Task: estimate the DFT (PBEsol) result for Ir3 Mo1 Pt2 (space group C2/m, No. 12).
Answer: incompressibility 340 GPa

Task: estimate the v2-sregTM result for Ti3AlTe6 (space group R-3).
Answer: theoretical E$_{gap}$ 0.00 eV

Q: What does hybrid DFT (HSE06) give for Cr1 P1 Ru1 (space group Pnma, No. 62)?
A: The theoretical smallest direct gap is 0.555 eV, the max. atomic spin moment m$_{s}$ is 3.452 Bohr magnetons and the median of the energy distribution of optical transitions is 2.406 eV.

Task: estimate the DFT (PBEsol) result for C1 Ge1 Si2 (space group Pmc2$_{1}$, No. 26) (-1% biaxial strain in the (100) plane).
Answer: electronic density of states near the Fermi level (within about 0.2 eV) 0.070 states/eV per atom, E$_{strain}$ 2.738 meV per atom and mean in-plane stress (negative in compression) -2.997 GPa